First-principles data

r2SCAN gives PtZr3 [Cmcm] an elastic Debye temperature of 237.9 K. r2SCAN predicts that ordered In0.5Al0.5S [Cm] (fixed InAlSe2 cell) has an elastic Debye temperature of 195.5 K. PBEsol predicts that Zr3CP [Cmcm] has an elastic Debye temperature of 524.6 K. PBEsol gives IrKS2 [P6_3/mmc] an elastic Debye temperature of 314.2 K. N12 gives Rb2K2ZnBi2 [R-3m] an elastic Debye temperature of 105.0 K. PBEsol predicts that Hf2Mn [C2/m] has an elastic Debye temperature of 221.7 K. PBEsol gives Pt2Pd3RuSi3 [Amm2] an elastic Debye temperature of 308.9 K. PBEsol gives Li3RhLa4 [Pmm2] an elastic Debye temperature of 144.9 K. r2SCAN predicts that Al4GaCe2Si [Amm2] has an elastic Debye temperature of 387.1 K. r2SCAN gives ScGa [Pnma] (on the lattice of ScSi) an elastic Debye temperature of 417.9 K. SevenNet-l3i5 (machine-learned potential) predicts that Al2Ga4N5P [Cm] has an elastic Debye temperature of 546.1 K. LDA gives Pb2Ca [R-3m] an elastic Debye temperature of 173.3 K.